| Compound | Space group | Case | Functional | Remark | Result |
|---|---|---|---|---|---|
| ordered In0.125Ga0.875As | F-43m | electron transport | HSE06 + SOC | - | Seebeck coefficient S at room temperature and doping concentration 1e+18 cm⁻³ -152 μV/K; Seebeck coefficient S at room temperature and doping concentration 1e+19 cm⁻³ -46 μV/K |
| Al2Cu2TeS3 | C2 | electron transport | HSE06 + SOC | - | Seebeck coefficient S at room temperature and doping concentration 1e+18 cm⁻³ -328 μV/K; Seebeck coefficient S at room temperature and doping concentration 1e+19 cm⁻³ -148 μV/K; Seebeck coefficient S at room temperature and doping concentration 1e+20 cm⁻³ -46 μV/K |
| C3H4KN7O | P21 | electron transport | r2SCAN + SOC | The electrons are so heavy that they may hop rather than move in bands, which the calculation assumes | Seebeck coefficient S at room temperature and doping concentration 1e+18 cm⁻³ -688 μV/K; Seebeck coefficient S at room temperature and doping concentration 1e+19 cm⁻³ -490 μV/K; Seebeck coefficient S at room temperature and doping concentration 1e+20 cm⁻³ -296 μV/K; Seebeck coefficient S at room temperature and doping concentration 1e+21 cm⁻³ -127 μV/K |
| Rh3ZrB | Pm-3m | electron transport | HSE06 + SOC | - | Seebeck coefficient S at room temperature and doping concentration 1e+18 cm⁻³ -11 μV/K; Seebeck coefficient S at room temperature and doping concentration 1e+19 cm⁻³ -12 μV/K; Seebeck coefficient S at room temperature and doping concentration 1e+20 cm⁻³ -15 μV/K; Seebeck coefficient S at room temperature and doping concentration 1e+21 cm⁻³ -17 μV/K |
| Sm3AlC | Pm-3m | electrons | r2SCAN + SOC | The undoped crystal's own electrons and holes change the coefficient by 10 μV/K or more up to 10²¹ per cm³ at 300 K, up to 10²¹ at 600 K and up to 10²¹ at 900 K, and the second set's often at heavier doping and lower temperature too. Those values, of which some even have their sign reversed, hang on the overlap, and on giving electrons and holes the same relaxation time. r2SCAN can close a real gap | Seebeck coefficient S at room temperature and doping concentration 1e+18 cm⁻³ 11 μV/K; Seebeck coefficient S at room temperature and doping concentration 1e+19 cm⁻³ 10 μV/K; Seebeck coefficient S at room temperature and doping concentration 1e+20 cm⁻³ -3 μV/K; Seebeck coefficient S at room temperature and doping concentration 1e+21 cm⁻³ -52 μV/K |
| Nb3Sc11O24 | P1 | electron transport | r2SCAN + SOC | The electrons are so heavy that they may hop rather than move in bands, which the calculation assumes | Seebeck coefficient S at room temperature and doping concentration 1e+18 cm⁻³ -708 μV/K; Seebeck coefficient S at room temperature and doping concentration 1e+19 cm⁻³ -510 μV/K; Seebeck coefficient S at room temperature and doping concentration 1e+20 cm⁻³ -313 μV/K; Seebeck coefficient S at room temperature and doping concentration 1e+21 cm⁻³ -118 μV/K |
| SC16 gallium arsenide | Pa-3 | positive charge carriers (holes) | r2SCAN + SOC | The undoped crystal's own electrons and holes change the coefficient by 10 μV/K or more up to 10¹⁹ per cm³ at 300 K, up to 10¹⁹ at 600 K and up to 10²⁰ at 900 K, and the second set's often at heavier doping and lower temperature too. Those values, of which some even have their sign reversed, hang on the gap, and on giving electrons and holes the same relaxation time. r2SCAN can close a real gap | Seebeck coefficient S at room temperature and doping concentration 1e+18 cm⁻³ -46 μV/K; Seebeck coefficient S at room temperature and doping concentration 1e+19 cm⁻³ 145 μV/K; Seebeck coefficient S at room temperature and doping concentration 1e+20 cm⁻³ 86 μV/K; Seebeck coefficient S at room temperature and doping concentration 1e+21 cm⁻³ 29 μV/K |
| Cd2P3I | C2/c | electron transport | r2SCAN + SOC | - | Seebeck coefficient S at room temperature and doping concentration 1e+18 cm⁻³ -398 μV/K; Seebeck coefficient S at room temperature and doping concentration 1e+19 cm⁻³ -208 μV/K; Seebeck coefficient S at room temperature and doping concentration 1e+20 cm⁻³ -70 μV/K; Seebeck coefficient S at room temperature and doping concentration 1e+21 cm⁻³ -40 μV/K |
| TaON | C2/m | holes | HSE06 + SOC | - | Seebeck coefficient S at room temperature and doping concentration 1e+18 cm⁻³ 715 μV/K; Seebeck coefficient S at room temperature and doping concentration 1e+19 cm⁻³ 517 μV/K; Seebeck coefficient S at room temperature and doping concentration 1e+20 cm⁻³ 321 μV/K; Seebeck coefficient S at room temperature and doping concentration 1e+21 cm⁻³ 132 μV/K |
| SnTi2 | P63/mmc | positive charge carriers (holes) | r2SCAN + SOC | The undoped crystal's own electrons and holes change the coefficient by 10 μV/K or more up to 10²¹ per cm³ at 300 K, up to 10²¹ at 600 K and up to 10²¹ at 900 K, and the second set's often at heavier doping and lower temperature too. Those values hang on the overlap, and on giving electrons and holes the same relaxation time. HSE06 gives these bands no gap | Seebeck coefficient S at room temperature and doping concentration 1e+18 cm⁻³ 16 μV/K; Seebeck coefficient S at room temperature and doping concentration 1e+19 cm⁻³ 18 μV/K; Seebeck coefficient S at room temperature and doping concentration 1e+20 cm⁻³ 28 μV/K; Seebeck coefficient S at room temperature and doping concentration 1e+21 cm⁻³ 56 μV/K |
| TiPtSi | F-43m | holes | r2SCAN + SOC | The undoped crystal's own electrons and holes change the coefficient by 10 μV/K or more up to 10¹⁹ per cm³ at 900 K, and the second set's often at heavier doping and lower temperature too. Those values hang on the gap, and on giving electrons and holes the same relaxation time. HSE06 gives these bands a gap of 1.55 eV | Seebeck coefficient S at room temperature and doping concentration 1e+18 cm⁻³ 610 μV/K; Seebeck coefficient S at room temperature and doping concentration 1e+19 cm⁻³ 412 μV/K; Seebeck coefficient S at room temperature and doping concentration 1e+20 cm⁻³ 222 μV/K; Seebeck coefficient S at room temperature and doping concentration 1e+21 cm⁻³ 78 μV/K |
| BaYAgTeSe2 | Cmcm | holes | r2SCAN + SOC | - | Seebeck coefficient S at room temperature and doping concentration 1e+18 cm⁻³ 436 μV/K; Seebeck coefficient S at room temperature and doping concentration 1e+19 cm⁻³ 246 μV/K; Seebeck coefficient S at room temperature and doping concentration 1e+20 cm⁻³ 99 μV/K; Seebeck coefficient S at room temperature and doping concentration 1e+21 cm⁻³ 27 μV/K |